formula; symmetry; observed; method; result
UCdNAs; R-3m; -; PBEsol; "calculated density 9.839 g/cm3; average nearest-neighbor distance ⟨d_NN⟩ 2.450 angstrom; unit-cell parameter a 3.862 angstrom; unit cell dimension c 34.45 angstrom; U-site bond length averaged over the 4 nearest neighbours 2.269 angstrom"
ordered Sc0.25Ga0.5Al0.25N; P2/m, No. 10; -; r2SCAN; "calculated density 5.734 g/cm3; average nearest-neighbor distance ⟨d_NN⟩ 2.095 angstrom; unit-cell parameter a 5.176 angstrom; cell length b 3.034 angstrom; unit cell dimension c 5.222 angstrom; β (conventional cell) 109.3 °"
Mn3PdAs (manganese palladium arsenide); P-4m2, No. 115; -; PBEsol; "calculated density 6.480 g/cm3; average nearest-neighbor distance ⟨d_NN⟩ 2.420 angstrom; unit-cell parameter a 3.994 angstrom; unit cell dimension c 5.562 angstrom; Pd-site bond length averaged over the 8 nearest neighbours 2.672 angstrom"
BaHfF6 (barium hexafluorohafnate); R-3m, No. 166; -; r2SCAN; "calculated density 5.784 g/cm3; average nearest-neighbor distance ⟨d_NN⟩ 2.097 angstrom; unit-cell parameter a 7.537 angstrom; unit cell dimension c 7.525 angstrom; Hf-site bond length averaged over the 6 nearest neighbours 2.000 angstrom"
BaLi3; Pmmm; -; PBEsol; "calculated density 2.201 g/cm3; average nearest-neighbor distance ⟨d_NN⟩ 3.135 angstrom; unit-cell parameter a 3.862 angstrom; cell length b 3.913 angstrom; unit cell dimension c 7.894 angstrom; first-shell ⟨d⟩ at the Li site 3.418 angstrom"
Au2SnS3 (gold tin sulfide); Cc, No. 9; -; PBEsol; "calculated density 7.393 g/cm3; average nearest-neighbor distance ⟨d_NN⟩ 2.328 angstrom; unit-cell parameter a 7.062 angstrom; cell length b 11.95 angstrom; unit cell dimension c 7.004 angstrom; β (conventional cell) 112.3 °"
Ag2CdGeS4; I-4, No. 82; Ag2CdGeS4 (orthorhombic): density 4.827 g/cm³ (calculated from X-ray cell); r2SCAN; "calculated density 4.762 g/cm3; average nearest-neighbor distance ⟨d_NN⟩ 2.353 angstrom; unit-cell parameter a 5.796 angstrom; unit cell dimension c 10.98 angstrom; S-site bond length averaged over the 4 nearest neighbours 2.474 angstrom"
K-Sr-Mg compound KSrMg4; F-43m, No. 216; -; r2SCAN; "calculated density 1.914 g/cm3; average nearest-neighbor distance ⟨d_NN⟩ 3.431 angstrom; unit-cell parameter a 9.193 angstrom; K-site bond length averaged over the 16 nearest neighbours 3.855 angstrom"
GaB3As3Sb; P3m1, No. 156; -; r2SCAN; "calculated density 5.502 g/cm3; average nearest-neighbor distance ⟨d_NN⟩ 2.155 angstrom; unit-cell parameter a 3.601 angstrom; unit cell dimension c 12.06 angstrom; B-site bond length averaged over the 4 nearest neighbours 2.187 angstrom"
Li2BaSe2 (lithium barium selenide); P-3m1, No. 164; -; r2SCAN; "calculated density 4.015 g/cm3; average nearest-neighbor distance ⟨d_NN⟩ 2.703 angstrom; unit-cell parameter a 4.458 angstrom; unit cell dimension c 7.428 angstrom; Ba-site bond length averaged over the 6 nearest neighbours 3.264 angstrom"
PoSe2; C2/m; -; r2SCAN+D3(BJ); "calculated density 6.922 g/cm3; average nearest-neighbor distance ⟨d_NN⟩ 2.584 angstrom; average distance between Po and its 2 nearest neighbours 2.906 angstrom"
AgAlTe2; R-3m; -; r2SCAN; "calculated density 5.405 g/cm3; average nearest-neighbor distance ⟨d_NN⟩ 2.675 angstrom; unit-cell parameter a 4.095 angstrom; unit cell dimension c 24.76 angstrom; Te-site bond length averaged over the 4 nearest neighbours 2.755 angstrom"
ordered In0.25Ga0.5Al0.25As; P-42m, No. 111; -; r2SCAN; "calculated density 4.993 g/cm3; average nearest-neighbor distance ⟨d_NN⟩ 2.487 angstrom; unit-cell parameter a 5.776 angstrom; unit cell dimension c 5.791 angstrom; As-site bond length averaged over the 4 nearest neighbours 2.505 angstrom"
ordered Sr0.5Ca0.5Cu; Amm2, No. 38; -; r2SCAN; "calculated density 4.075 g/cm3; average nearest-neighbor distance ⟨d_NN⟩ 2.757 angstrom; unit-cell parameter a 4.295 angstrom; cell length b 4.323 angstrom; unit cell dimension c 11.19 angstrom; first-shell ⟨d⟩ at the Cu site 2.933 angstrom"
V-Ga compound VGa; P2_1/m, No. 11; -; r2SCAN; "calculated density 7.254 g/cm3; average nearest-neighbor distance ⟨d_NN⟩ 2.511 angstrom; average distance between V and its 11 nearest neighbours 2.687 angstrom"
Hf3Si3N8; R-3m; -; HSE06; "calculated density 8.127 g/cm3; average nearest-neighbor distance ⟨d_NN⟩ 1.964 angstrom; unit-cell parameter a 5.868 angstrom; first-shell ⟨d⟩ at the Hf site 2.082 angstrom"